DFT results

- zinc-blende GeC (F-43m), +3% biaxial strain in the (001) plane: PBEsol direction-averaged hole mass mh (harmonic mean) 0.328 m_0, elastic strain energy 22.45 meV atom⁻¹, average in-plane normal stress (+ tensile, − compressive) 9.761 GPa
- NiCoB (Fmmm, #69): PET-OMat-S (machine-learned potential) (remark: without LO-TO splitting) maximum zone-center phonon frequency (no LO-TO splitting) 505 cm-1
- hexagonal cobalt(II) sulfide, keeping the CrS lattice: revTPSS average DOS within approximately ±0.2 eV of the Fermi level 0.736 states/eV per atom, avg. Fermi velocity vF 2.848 10⁵ m/s
- HfZrSn2Se8 (C2): PBEsol average volume per atom 30.2 Å³ per atom